{"compound": "CsNbBr3Cl3", "space_group": "R3m", "method": "r2SCAN+rVV10", "hole mass (in the ab plane) [m_e]": 1.6, "hole mass (along c) [m_e]": 5.2}